formula; symmetry; method; Re(ε) at 633 nm; imaginary part of the dielectric constant at a wavelength of 633 nm
Ge1 Nd1 Ti1; P4/nmm, no. 129; r²SCAN; 9.4; 17
Rh3 Si7 Y1; R-3c, no. 167; r²SCAN; 16; 18